Simulation summary

rhombohedral CuSn2Sb in R-3m, #166 by r2SCAN => volume 23.8 Å³ per atom
monoclinic Zn2Ge2P3Sb in C2, #5 by PBEsol => volume 21.5 Å³ per atom
tetragonal TaNbPd2 in P4/mmm, #123 by LDA => volume 15.5 Å³ per atom
tetragonal LaRuCuB2 in I-4m2, #119 by r2SCAN => volume 14.7 Å³ per atom
Sn3GeO4 in Pm by rVV10 => volume 19.1 Å³ per atom
PdAuAgIn in I-4m2, -3.6% biaxial strain in the (100) plane by r2SCAN => volume 17.0 Å³ per atom
V4GaSiN2 in P-6m2 by r2SCAN => volume 11.3 Å³ per atom
orthorhombic SiSe2 in Ibam, #72, at p = 6 GPa by r2SCAN+D4 => volume 22.5 Å³ per atom